DFT results

With HSE06, we obtain for the Ge-vacancy pair (Ge_Ga–V_Ga) in alpha-GaN (charge +1, spin 3/2, about C1 symmetry, nucleus: Ga with 4 N at 1.92 to 1.97 Å, 5.18 Å from the atom with the most spin) (remark: the ground state is unsure; the isotropic part lacks core polarization) a principal ⁶⁹Ga hyperfine value (smallest in size) of -36.5 MHz, a principal ⁶⁹Ga hyperfine value (middle in size) of -37.1 MHz and a principal ⁶⁹Ga hyperfine value (largest in size) of -37.9 MHz.

With HSE06, we obtain for interstitial O next to interstitial O in β-Ga2O3 in C2/m (charge -1, spin 1/2, about Ci symmetry, nucleus: Ga with 6 O at 1.92 to 2.08 Å, 4.4 Å from the atom with the most spin, mean of 2 alike) (remark: this charge is never the stable one; the isotropic part lacks core polarization) a principal ⁶⁹Ga hyperfine value (smallest in size) of 4.67 MHz, a principal ⁶⁹Ga hyperfine value (middle in size) of 4.74 MHz and a principal ⁶⁹Ga hyperfine value (largest in size) of 7.64 MHz.